{"compound": "MoS₃SeTa", "space_group": "P3m1, no. 156", "system": "+2% biaxial strain in the (0001) plane", "method": "PBE+D3(BJ)", "cell length a [Å]": 3.324, "lattice parameter c [Å]": 12.06, "calculated density [g/cc]": 6.503, "⟨dNN⟩ [Å]": 2.470, "minimum first-shell distance around Ta [Å]": 2.472, "longest Ta bond length in the first coordination shell [Å]": 2.475}
{"compound": "InAl3Sb4", "space_group": "Pm", "system": "at 0.5 GPa", "method": "HSE06@PBE", "calculated minimum direct band gap [eV]": 1.320}
{"compound": "GeN₄Si₂", "space_group": "P2₁/m, no. 11", "system": "at 15 GPa", "method": "revPBE+D3(BJ)", "harmonic mean of the directional hole effective masses [m_e]": 1.115}
{"compound": "Sb₂Se₂Te", "system": "2D sheet, +0.75% biaxial strain in its plane", "method": "HSE06+D3(BJ)", "remark": "doubtful: the step to a band edge, which was taken from another method's bands, may not hold here", "calculated bandgap energy [eV]": 1.02}
{"compound": "alpha-MnTe", "system": "+2.4% biaxial strain in the (0001) plane, other dimensions held", "method": "SCAN", "net magnetization [Bohr magnetons per atom]": 0.00}
{"compound": "marcasite-type RuSb₂", "system": "+1.5% biaxial strain in the (100) plane, other dimensions held", "method": "PBE", "remark": "without LO-TO splitting", "ω_max(Γ) [cm-1]": 220}
{"compound": "WMoPt3Al7", "space_group": "P312", "method": "PBE", "formation energy per atom [eV atom⁻¹]": -0.40}
{"compound": "AuLi2AsS4", "space_group": "P-42m", "method": "LDA", "remark": "without LO-TO splitting", "ω_max(Γ) [cm-1]": 424}
{"compound": "Nb₃O₈Ta", "space_group": "Pmmm, no. 47", "system": "-1% biaxial strain in the (010) plane", "method": "SevenNet-0 (machine-learned potential)", "elastic strain energy [meV per atom]": 3.676, "average in-plane stress (tensile positive) [GPa]": -4.979}
{"compound": "Ag2VF5", "space_group": "C2/c", "method": "PBE+U", "volume per atom [A^3/atom]": 15.0}
{"compound": "YTiCoNi", "space_group": "Pmc21", "system": "on the lattice of YScCoNi", "method": "PBE", "DOS within ~0.2 eV of EF [states/eV per atom]": 1.090}
{"compound": "AlGa₂P₃", "space_group": "P3m1, no. 156", "method": "PBE0@PBE", "calculated minimum direct band gap [eV]": 3.530}
{"compound": "Ge₅Si₆", "space_group": "C2/c, no. 15", "system": "at 6 GPa", "method": "RPBE", "DOS within ~0.4 eV of EF [states/eV per atom]": 0.385}
{"compound": "Co₄NiSi₁₀", "space_group": "C2/m, no. 12", "system": "-0.8% uniaxial strain along [001]", "method": "GFN1-xTB (tight binding)", "volume per atom [A^3/atom]": 13.8}
{"compound": "Ba₂O₉SrTi₃", "space_group": "Pmm2, no. 25", "system": "-1% uniaxial strain along [010]", "method": "PBE0", "calculated minimum direct band gap [eV]": 4.610}
{"compound": "AlN₂Sc", "space_group": "P4/mmm, no. 123", "system": "+1.5% shear strain between [100] and [001]", "method": "r2SCAN", "CBM effective mass [m_e]": 0.28}